Calculated properties

According to r²SCAN, iridium (Ir) (Fm-3m, cubic) (under [110] uniaxial compressive stress) has a lowest phonon frequency at 8% compressive strain (small-supercell wavevectors, translational modes excluded, negative if imaginary) of 2.11 THz and a lowest phonon frequency at 10% compressive strain (small-supercell wavevectors, translational modes excluded, negative if imaginary) of 1.20 THz. According to r²SCAN, silicon (Si) (Fd-3m, cubic) (fully relaxed (111)[-1-12] shear deformation) (remark: past the first instability in r2SCAN) has a min. phonon freq. (24.5% shear strain, small-supercell q-points, excl. Γ acoustic modes, imaginary if < 0) of 2.83 THz. At the r²SCAN level, rhodium (Rh) (Fm-3m, cubic) (stretched along [111] with all other stress components relaxed to a constant 2 GPa hydrostatic tension, stress and strain in excess of their hydrostatic values) (remark: run without spin, though a magnetic state lies lower at the highest stress; past the first instability in r2SCAN) shows a lowest phonon frequency at 10% tensile strain (small-supercell wavevectors, translational modes excluded, negative if imaginary) of -1.31 THz and a lowest phonon frequency at 17.5% tensile strain (small-supercell wavevectors, translational modes excluded, negative if imaginary) of -3.41 THz. At the r2SCAN+rVV10 level, carbon (C) (P6<sub>3</sub>/mmc, hexagonal) (graphitic lattice, stretched along [0001], otherwise stress-free) shows a lowest phonon frequency at 12.5% tensile strain (small-supercell wavevectors, translational modes excluded, negative if imaginary) of 0.33 THz.